Q: What does r²SCAN+rVV10 give for Cu(100) deposited on hexagonal CdSe(10-10), coincidence cell 4?
A: The shortest interfacial contact distance is 2.42 angstrom and the dipole potential step across the interface is -0.178 eV.

Q: What does r²SCAN+rVV10 give for I4/mmm NbPd3(001) on P63mc InN(10-10)?
A: The shortest interfacial contact distance is 1.88 angstrom and the dipole potential step across the interface is 0.423 eV.

Q: What does r²SCAN+rVV10 give for Ag(111) deposited on Cu3PSe4(010)?
A: The shortest interfacial contact distance is 2.59 angstrom and the dipole potential step across the interface is 0.0252 eV.

Q: What does r²SCAN+rVV10 give for NiAs(10-10) deposited on InI(010)?
A: The shortest interfacial contact distance is 2.88 angstrom and the dipole potential step across the interface is 0.637 eV.

Task: estimate the r²SCAN+rVV10 result for LiPb(10-11) deposited on GdTaO4(11-1).
Answer: shortest interfacial contact distance 1.81 angstrom and dipole potential step across the interface -0.481 eV

Q: What does r²SCAN+rVV10 give for P3121 GeO2(10-10) on R-3m MgCN2(11-20), fit 2?
A: The shortest interfacial contact distance is 1.85 angstrom.

Task: estimate the r²SCAN+rVV10 result for NbIr(101) deposited on SrCaGe(001).
Answer: shortest interfacial contact distance 2.56 angstrom and dipole potential step across the interface 2.00 eV

Q: What does r²SCAN+rVV10 give for Ag(100) deposited on NaHoS2(10-14)?
A: The shortest interfacial contact distance is 2.72 angstrom and the dipole potential step across the interface is 0.970 eV.

Task: estimate the r²SCAN+rVV10 result for P63/mmc Er(10-10) on R-3m Bi2Te3(0001).
Answer: shortest interfacial contact distance 2.85 angstrom and dipole potential step across the interface -1.20 eV

Task: estimate the r²SCAN+rVV10 result for NbTe2(20-1) deposited on K2Se(111).
Answer: shortest interfacial contact distance 3.42 angstrom and dipole potential step across the interface 1.64 eV

Task: estimate the r²SCAN+rVV10 result for Fd-3m C(110) on F-43m InP(110).
Answer: shortest interfacial contact distance 1.88 angstrom

Task: estimate the r²SCAN+rVV10 result for P21/m Nb2Se3(10-1) on Fm-3m LiI(110).
Answer: shortest interfacial contact distance 2.99 angstrom and dipole potential step across the interface 0.148 eV

Q: What does r²SCAN+rVV10 give for TaC(100) deposited on K3Bi(0001)?
A: The shortest interfacial contact distance is 2.86 angstrom and the dipole potential step across the interface is 1.61 eV.

Task: estimate the r²SCAN+rVV10 result for Pm-3m MgAg(100) on P21/c Ag2SiS3(001).
Answer: shortest interfacial contact distance 2.76 angstrom and dipole potential step across the interface -0.323 eV

Task: estimate the r²SCAN+rVV10 result for ZnAl2Se4(100) deposited on SiO2(110) (I-42d), coincidence cell 2.
Answer: shortest interfacial contact distance 1.72 angstrom

Task: estimate the r²SCAN+rVV10 result for Al(111) deposited on AlF3(01-12), coincidence cell 4.
Answer: shortest interfacial contact distance 1.85 angstrom and dipole potential step across the interface -0.964 eV